DFT results

[r²SCAN+rVV10] Pt3P7 (P21/c): formation energy = -0.68 eV per atom
[r²SCAN] CoMnFeCrN4 (I-4): magnetic moment = 0.24 μB per atom
[r²SCAN+U] TiV2O6 (C2/m): density = 3.42 g/cm³, energy above competing phases = 28 meV/atom
[r²SCAN] PbSn2 (C2/m), (001)-oriented surface: surface energy = 0.55 J/m²
[r²SCAN] Ni3AlO6 (R3) (remark: the magnetic order is undecided): magnetic moment = 0.30 μB per atom
[r²SCAN] Ti5Mn2In3 (P4/mmm): magnetic moment = 0.00 μB per atom
[r²SCAN+U] FeCmO3 (R3c): formation energy = -2.69 eV per atom
[r²SCAN] MnFeB (C2/m): bulk modulus = 181 GPa
[r²SCAN] In6O8(O2) (P21/c): magnetic moment = 0.00 μB per atom
[r²SCAN] SrMoSiO6 (P2): density = 3.74 g/cm³, energy above competing phases = 60 meV/atom, cohesive energy = 6.03 eV/atom
[r²SCAN] V5Si3 (I4/mcm), (211)-oriented surface: surface energy = 2.61 J/m²
[r²SCAN+rVV10] Zr2SiSe6 (P-1): density = 4.81 g/cm³, energy above competing phases = 44 meV/atom, cohesive energy = 4.84 eV/atom
[r²SCAN] PdNbO4 (P21/c), spin-paired calculation: volume = 11.7 Å³ per atom
[r²SCAN] Co3RhSi2 (R-3m) (remark: the magnetic order is undecided): largest atomic moment = 1.77 μB, magnetisation = 0.61 T, size of the spin polarisation at Fermi level = 37 %, lead of parallel spins over the best other order = 0.0 meV per magnetic atom
[r²SCAN] Na2LiNb2O6 (C2/m): volume = 12.0 Å³ per atom
[r²SCAN] Mn2PdAu (I4/mmm): gain of a spin spiral over the lowest collinear order = 0.0 meV per magnetic atom, twist of the spin spiral = 0 ° per nm, angle from collinear of the spiral's nearest spins that turn = 0.00 °, share of a twist's cost that competing couplings take away = 20 %